When AgNiTe in P4/nmm is calculated with DFT-r2SCAN, the ρ0λ along c is 18.00 10⁻¹⁶ Ω m².
We ran DFT-r2SCAN on Au2GaHgZn in P3m1 and found that its E_form is -0.1 eV atom⁻¹.
When Ba2CuZn in P4/mmm is calculated with DFT (LDA), the E_form is 0.0 eV atom⁻¹.
We ran DFT-r2SCAN on Co2MgTa in P4/mmm and found that its lowest ω_opt(Γ) (< 0 if imaginary) is 152.5 1/cm.